Calculated properties

| formula | symmetry | case | method | result |
|---|---|---|---|---|
| HfS2Se2Sn | - | two-dimensional crystal, biaxially strained in plane by +1.6% | SevenNet-l3i5 (machine-learned potential) | strain energy per atom 4.329 meV atom⁻¹; mean in-plane stress (σ_xx + σ_yy)/2 (negative in compression) 1.023 N/m |
| Ag5I2PS4 | Amm2 | +2% biaxial (001) strain at constant perpendicular cell length | GGA-PBEsol | strain energy per atom 6.429 meV atom⁻¹; average in-plane stress (σ_xx + σ_yy)/2 (tensile > 0) 2.141 GPa |
| SnSi3 | P-4m2 | +3.6% shear strain between [001] and [100] | MACE-MPA-0 (machine-learned potential) | strain energy per atom 3.599 meV atom⁻¹; shear stress 1.335 GPa |
| GeSi | P63mc | -4.5% biaxial (11-20) strain at constant perpendicular cell length | SCAN | strain energy per atom 64.92 meV atom⁻¹; average in-plane stress (σ_xx + σ_yy)/2 (tensile > 0) -11.88 GPa |
| In2O8PV | Amm2 | +3.6% biaxial (001) strain at constant perpendicular cell length | r²SCAN | strain energy per atom 23.13 meV atom⁻¹; average in-plane stress (σ_xx + σ_yy)/2 (tensile > 0) 7.750 GPa |
| HfN6Zr5 | C2/m | +3% [010]/[001] shear strain | MACE-MPA-0 (machine-learned potential) | strain energy per atom 4.367 meV atom⁻¹; shear stress 3.853 GPa |
| elpasolite AlF6K2Na | - | -0.75% (111) biaxial strain | GGA-PBE | strain energy per atom 0.670 meV atom⁻¹; average in-plane stress (σ_xx + σ_yy)/2 (tensile > 0) -0.656 GPa |
| AlN | F-43m | +2% (111) biaxial strain | PBE+D3(BJ)-ATM | strain energy per atom 12.36 meV atom⁻¹; average in-plane stress (σ_xx + σ_yy)/2 (tensile > 0) 9.134 GPa |
| BN | P-6m2 | +2% biaxial (0001) strain at constant perpendicular cell length | GFN1-xTB (tight binding) | strain energy per atom 23.43 meV atom⁻¹; average in-plane stress (σ_xx + σ_yy)/2 (tensile > 0) 19.30 GPa |
| In2TeS | Ima2 | +6.75% shear strain between [100] and [010] | r²SCAN | strain energy per atom 3.741 meV atom⁻¹; shear stress 0.845 GPa |
| MoSe2 | - | two-dimensional crystal, ε_yy = +2%, other strain components zero, y in-plane and ⊥ shortest lattice vector | PET-OMAD-S (machine-learned potential) | strain energy per atom 4.236 meV atom⁻¹; uniaxial stress as force per unit width (positive for tension) 2.143 N/m |
| CGe4Sn3 | P3m1 | -2.25% (10-10) biaxial strain | SevenNet-0 (machine-learned potential) | strain energy per atom 4.598 meV atom⁻¹; average in-plane stress (σ_xx + σ_yy)/2 (tensile > 0) -1.491 GPa |
| La5YO9 | P3m1 | +1.5% biaxial strain in the (11-20) plane, other dimensions held | GGA-PBE | strain energy per atom 5.193 meV atom⁻¹; average in-plane stress (σ_xx + σ_yy)/2 (tensile > 0) 3.406 GPa |
| OSn | - | two-dimensional crystal, biaxially strained in plane by +3% | SevenNet-0 (machine-learned potential) | strain energy per atom 13.63 meV atom⁻¹; mean in-plane stress (σ_xx + σ_yy)/2 (negative in compression) 1.821 N/m |
| Si2CN4 | Aea2 | +2% biaxial strain in the (001) plane | GFN1-xTB (tight binding) | strain energy per atom 11.43 meV atom⁻¹; average in-plane stress (σ_xx + σ_yy)/2 (tensile > 0) 6.321 GPa |
| GeSi3 | P3m1 | -3% (0001) biaxial strain | CHGNet 0.3.0 (machine-learned potential) | strain energy per atom 14.84 meV atom⁻¹; average in-plane stress (σ_xx + σ_yy)/2 (tensile > 0) -3.456 GPa |